Computed values

At the ωB97M-V/C-PCM//B3LYP-D4 level, the aqueous cleavage of the Si-Br bond of Si(SiH3)3-Br (a cluster model of silicon after a halogen's etch) by HO2⁻ (keeping its O-O bond) (associative pathway, 3 additional explicit waters, etchant concentration 1 mol/L) (remark: this method missed its lab check; rough, as its top isn't a saddle) shows a ΔG‡ at 25 °C (maximum rise in G from the reactants or any prior minimum) of 27.5 kJ mol⁻¹ and a log10 of the per-bond transition state theory rate in s⁻¹ at 25 °C in 1 M etchant of 8.0. According to ωB97M-V/C-PCM//B3LYP-D4, aqueous Ge–Ge bond scission in the Ge model cluster GeH(GeH3)F–GeH3 by HF (3 extra explicit H2O, [etchant] = 1 M, direct, adduct-free alternative to the lowest pathway found) (remark: this method missed its lab check; ωB97M-V's barriers for Ge and SiGe are far above those from measured etch rates) has a ΔG‡ at 25 °C (maximum rise in G from the reactants or any prior minimum) of 164.3 kJ mol⁻¹.